Calculated properties

Compound	Space group	Case	Functional	Remark	Result
CaGa	Cmcm	-	r2SCAN	-	mean formation energy of a set of vacancies 1.40 eV
BeSi2C2	#156	-	r2SCAN	-	formation enthalpy 0.04 eV atom⁻¹
GaSiO3	#162	-	r2SCAN	-	volume per atom 11.4 Å3/atom
RhPbBi	Fmmm	(131) surface	r2SCAN	-	surface formation energy 0.43 J m-2
B3ON2F	#14	-	DD-r2SCANH	-	calculated band gap Eg 8.39 eV
Cs2SeS	#14	-	r2SCAN+rVV10	-	volume per atom 39.4 Å3/atom
Ir5Sn4I2	#164	-	r2SCAN	the magnetic order is undecided	largest site-resolved magnetic moment 0.28 μB; saturation magnetic polarisation Js 0.06 T; absolute value of the spin polarization at EF 10 %; energetic preference for ferromagnetism over the lowest-lying alternative ordering -1 meV per magnetic atom
MgFe2Ir4Be(110) slab	#141	-	r2SCAN	-	electron work function 4.78 eV